Within harmonic transition-state theory on r2SCAN+rVV10//rev-vdW-DF2, (CH$_3$)$_3$CNH$_2$* → CH$_3$C(CH$_2$)(CH$_3$)NH$_2$* + H* on Rh(111) already carrying 6.0 × 10¹⁴ Cl adatoms/cm² (cell cross-section 1.01 nm^2) (remark: the same calculation in rev-vdW-DF2 missed its lab check on clean surfaces' barriers; the barrier may be too high, as the path starts above the reactants' lowest state; the slab's lower magnetic state isn't used; may be too fast, as any rise to the separated fragments isn't counted) is found to have a log10 of the forward rate constant in s⁻¹ (200 °C) of 5.5, a log10 of the forward rate constant in s⁻¹ (300 °C) of 6.8 and a log10 of the forward rate constant in s⁻¹ (400 °C) of 7.6. Within r2SCAN+rVV10//rev-vdW-DF2, CH$_3$CH* → CH$_3$C* + H* on Hf/N-terminated HfN(100) (remark: not checked against measurements) is found to have a reaction energy (each species adsorbed separately) of 0.51 eV. Within binary-encounter-Bethe (BEB) theory on G0W0 levels//ωB97X-D3(BJ), gaseous SnH2(OMe)2 (name: dihydridodimethoxotin) (remark: this method missed its lab check) is found to have a peak total electron-impact ionization cross section of 14.3 Å². Within transition-state theory on r2SCAN+rVV10, the reaction Ti-O + NH3 → Ti-NH2 + H-O of one molecule with one Ti-O bond in amorphous-phase TiSi$_2$O$_6$ (for one representative 1.93 Å Ti–O bond, attacked Ti coordinated by 5 O, leaving O by 3 Ti, at 92° and 128° to the breaking bond) (remark: not checked against measurements; a learned potential made the glass; other bonds change too; includes the molecule's move from another atom, where it may react more easily; no tunnelling or back reaction) is found to have a log10 of the prefactor in s⁻¹ (including the zero-point term, 25 °C) of 13.9, a log10 of the prefactor in s⁻¹ (including the zero-point term, 400 °C) of 13.2 and a log10 of the prefactor in s⁻¹ (including the zero-point term, 900 °C) of 13.0. Within DFT (LDA), tetragonal (P42/nmc) Hf0.5Zr0.5O2 with La on 3.12% of the cation sites and H on 1.56% of the anion sites (stress-free, one quasi-random Zr16Hf15LaO63H cell) (remark: the same calculation in r2SCAN+rVV10 missed its lab check) is found to have an energy relative to the polar Pca21 phase of 41.1 meV per formula unit. Within HSE06-D3(BJ)//r2SCAN+rVV10, the etch step (*Ge)SiF3 + F(g) → *Ge• + SiF4(g) (F• breaking the last Si-Ge back bond, from the Si side) on Ge(111), with one H on each top Ge atom (1.25 nm² cell) (remark: this method missed its lab check on barriers; its electronic state is in doubt; no saddle was found; semilocal DFT tends to lower or remove radicals' barriers) is found to have an overall barrier (largest rise from any state to a later one, desorption included) of 0.24 eV. The etch step H2O2(g) → H2O (near the surface, with no covalent bond to it) + O (on the site's neighbour Si and a further Si), with the surface's Si-Si parted (the first reaction of H2O2 near the C-Si back bond of (*Si)2(*SiH)CH; C in place of the reacting Si atom) on dimerized Si(100)-(2×1) with one terminal Si-H bond per dimer atom (supercell cross-section 1.18 nm²) was studied in r2SCAN+rVV10, where its zero-point correction to the activation barrier (from the adsorbed state) equals -0.05 eV, its zero-point correction to the transition-state energy (relative to the separated reactants) equals -0.01 eV, its zero-point correction to the adsorption energy before reaction equals 0.03 eV and its zero-point correction to the reaction energy (from the separated reactants to the product) equals 0.06 eV. The hydrogen-germanium pair ($\mathrm{H_{i}}$–$\mathrm{Ge_{Si}}$) in beta-Si$_3$N$_4$ (total magnetic moment 1 μB for q = 0 and 0 μB for q = -1) was studied in HISS (remark: it has rearranged away from the named sites; one charge is never the lowest (negative U); this method missed its lab check), where its transition level above valence band (0/-1) equals 2.94 eV and its transition level below conduction band (0/-1) equals 3.69 eV. substitutional Cl at the O site in low-density amorphous InGaZnO$_4$ (ρ = 5.53 g/cm³) (on a host O site, original nearest neighbours Ga (1.81 Å), Ga (1.90 Å) and In (2.14 Å)) was studied in HISS (remark: a learned potential made the glass; not checked against measurements; one site in one model), where its reaction energy of filling the O vacancy (negative if favourable) (from ½Cl2, charge 0 when empty and +1 when filled, Fermi level at the conduction band minimum) equals -1.76 eV and its reaction energy of filling the O vacancy (negative if favourable) (from ½Cl2, charge +2 when empty and +1 when filled, Fermi level at the conduction band minimum) equals -1.97 eV. the formation of Rh(CO)$_2$ and GeH$_3$Cl from RhCl(CO)$_2$ and GeH$_3$ via gas-phase abstraction was studied in ωB97M-V//ωB97X-D3(BJ), where its Eckart tunneling factor at the highest transition state (100 °C) equals 1, its Eckart tunneling factor at the highest transition state (200 °C) equals 1, its Eckart tunneling factor at the highest transition state (300 °C) equals 1 and its Eckart tunneling factor at the highest transition state (400 °C) equals 1. Within DFT-HSE06, an O atom (bonded to 2 Ga at 1.82 to 1.97 Å and 1 Al at 1.84 Å; 1.8 Å from the defect's centre; 0.3 Å into the amorphous Al2O3 from the interface) at a Ga dangling bond (backed by two As and one O) (charge +1; 0.9 Å into the GaAs from the interface) in a stack of overlayer of Al$_2$O$_3$ on (001)-oriented GaAs terminated by gallium atoms (remark: one small model of the interface) is found to have an intrinsic-atomic-orbital (IAO) charge of O (ground state) of -0.79 e. SiH$_2$Br* on Si-terminated HfSi(210) (cell axes b < c < a) was studied in r2SCAN+rVV10//rev-vdW-DF2 (remark: the same calculation in rev-vdW-DF2 missed its lab check), where its formation energy (against SiH4(g), HBr(g) and H2(g)) equals -2.26 eV.